Simulation summary

- WMoPtAl9 (P312): PBEsol+DMFT largest lasting moment of a d shell in the paramagnet 0.169 μB, largest instantaneous moment of a d shell 1.775 μB, mass enhancement of the quasiparticles 1.063
- tetragonal Ni-Ga-Al compound Ni₂GaAl (P4/mmm): PBEsol+DMFT largest lasting moment of a d shell in the paramagnet 0.045 μB, largest instantaneous moment of a d shell 0.941 μB, mass enhancement of the quasiparticles 1.177